DFT results

Q: What does rVV10 give for Hf3Zr2S6Se4 in No. 156?
A: The G_VRH is 24.02 GPa, the modulus of elasticity (Hill average) is 59.51 GPa, the C11 is 125.7 GPa, the C12 is 26.22 GPa and the C13 is 11.20 GPa.